{"formula": "orthorhombic Ag1 Bi1 K2", "sg": "Cmcm", "xc": "r²SCAN+rVV10", "crystal density [g/cm3]": 4.72, "formation energy ΔEcp relative to the most competing phases [meV per atom]": -17, "cohesive energy [eV/atom]": 2.29}
{"formula": "AgTe", "sg": "Cmcm", "xc": "r2SCAN", "crystal density [g/cm3]": 7.25, "formation energy ΔEcp relative to the most competing phases [meV per atom]": 95, "cohesive energy [eV/atom]": 2.54, "total density of states (TDOS) at EF [per eV per atom]": 0.48, "experiment": "AgTe (empressite, Pnma): density = 7.58 g/cm³ (from X-ray cell)"}
{"formula": "orthorhombic Bi2 Cs2 Mg1 Sr1", "sg": "Pmc21", "xc": "r²SCAN+rVV10", "crystal density [g/cm3]": 5.64, "formation energy ΔEcp relative to the most competing phases [meV per atom]": 33, "cohesive energy [eV/atom]": 2.48}
{"formula": "Fe2P-type Pd2Ge", "xc": "PBE", "crystal density [g/cm3]": 10.25, "cohesive energy [eV/atom]": 4.25, "total density of states (TDOS) at EF [per eV per atom]": 0.23, "experiment": "density = 10.69 g/cm³ (Fe2P type, X-ray density)"}
{"formula": "hexagonal Ga2 Rh3 Si1 Ti3", "sg": "P-62m", "xc": "r2SCAN", "crystal density [g/cm3]": 7.76, "cohesive energy [eV/atom]": 5.34, "total density of states (TDOS) at EF [per eV per atom]": 0.84}
{"formula": "hexagonal K2 Nb3 Tc3 Te6", "sg": "P-6", "xc": "r²SCAN+rVV10", "crystal density [g/cm3]": 6.31, "formation energy ΔEcp relative to the most competing phases [meV per atom]": -40, "cohesive energy [eV/atom]": 4.75}
{"formula": "monoclinic O6 Os1 Sr2 Y1", "sg": "P21/c", "xc": "r2SCAN", "crystal density [g/cm3]": 6.63, "formation energy ΔEcp relative to the most competing phases [meV per atom]": -58, "cohesive energy [eV/atom]": 6.04}
{"formula": "rhombohedral vanadium triiodide", "xc": "r²SCAN+rVV10", "crystal density [g/cm3]": 5.13, "cohesive energy [eV/atom]": 3.01, "experiment": "density = 5.2 g/cm³ (X-ray density)"}
{"formula": "rock-salt YAs", "sg": "Fm-3m", "xc": "PBE", "crystal density [g/cm3]": 5.51, "formation energy ΔEcp relative to the most competing phases [meV per atom]": -374, "cohesive energy [eV/atom]": 5.15, "total density of states (TDOS) at EF [per eV per atom]": 0.11, "experiment": "density = 5.59 g/cm³ (cubic), cohesive energy = 1043 kJ/mol (heats of formation)"}
{"formula": "Li2NiF4", "sg": "Imma", "xc": "PBE", "crystal density [g/cm3]": 3.32, "formation energy ΔEcp relative to the most competing phases [meV per atom]": -6, "cohesive energy [eV/atom]": 4.23, "experiment": "Li2NiF4 (inverse spinel, Fd-3m): density = 3.44 g/cm³"}
{"formula": "cubic Bi1 Cs2 F6 Rb1", "sg": "Fm-3m", "xc": "PBE", "crystal density [g/cm3]": 4.50, "formation energy ΔEcp relative to the most competing phases [meV per atom]": -24, "cohesive energy [eV/atom]": 3.81}
{"formula": "tetragonal Be2 Co2 Pa1", "sg": "I4/mmm", "xc": "PBE", "crystal density [g/cm3]": 9.63, "formation energy ΔEcp relative to the most competing phases [meV per atom]": 14, "cohesive energy [eV/atom]": 5.18, "total density of states (TDOS) at EF [per eV per atom]": 0.67}
{"formula": "orthorhombic Gd1 I1 S1", "sg": "Pmmn", "xc": "r²SCAN+D3", "crystal density [g/cm3]": 4.99, "formation energy ΔEcp relative to the most competing phases [meV per atom]": 13, "experiment": "Gd1 I1 S1 (hexagonal, P-6): density = 4.98 g/cm³ (X-ray density)"}
{"formula": "tetragonal Ag1 Pb2 Sb1 Te4", "sg": "P4/mmm", "xc": "r2SCAN", "crystal density [g/cm3]": 7.58, "formation energy ΔEcp relative to the most competing phases [meV per atom]": 93, "cohesive energy [eV/atom]": 2.73, "total density of states (TDOS) at EF [per eV per atom]": 0.22}
{"formula": "cotunnite-type tantalum oxynitride", "xc": "r2SCAN", "crystal density [g/cm3]": 12.76, "formation energy ΔEcp relative to the most competing phases [meV per atom]": 259, "cohesive energy [eV/atom]": 7.12}
{"formula": "tetragonal Cs2Te (cesium telluride)", "sg": "P42/mnm", "case": "no spin", "xc": "PBE", "crystal density [g/cm3]": 2.94, "cohesive energy [eV/atom]": 2.23, "experiment": "Cs2Te (Pnma): density = 4.3 g/cm³ (pycnometric)"}